1. Al4SbPAs2 [Pm], -0.75% uniaxial strain along [001]: PBEsol volume 24 Å³/atom
2. Pb5C3Ge2 [P3m1]: SevenNet-l3i5 (machine-learned potential) volume 24 Å³/atom